Within r2SCAN, Sc2Rh5P2 (space group P4/mmm, #123) is found to have a unit-cell edge length a of 3.993 Å and a c-axis length of 8.394 Å. the NbW(010) surface (space group Cmmm, #65) (6.8 Å film) was studied in PBEsol, where its surface energy σ equals 3.05 J/m2. Zn substituting for In (site 1 of 3) in In3Ga3B2As8 (space group Pm) (1 in 6) was studied in LDA, where its calculated highest occupied to lowest unoccupied eigenvalue gap equals 0.000 eV. An atomically thin sheet of copper(II) tetracyanidoborate (CuB2C8N8) (space group C2/m, #12) (2 layers) was studied in rVV10, where its cleavage energy Ecl equals 0.47 J/m2.